orthorhombic SrSn2Te3 (space group Immm), (100) facet, t_film = 9.1 Å; HSEsol; calculated band gap 1.4 eV
SrS3 (space group Aea2), (100) surface, 13.5 Å film; rSCAN; calculated band gap 1.4 eV
tetragonal double perovskite Sr2ZnWO6, (100) facet, t_film = 8.3 Å; HSE12s; calculated band gap 4.0 eV
Cu2O3 (space group Fdd2), (010) surface, 8.9 Å film; r²SCAN; calculated band gap 0.2 eV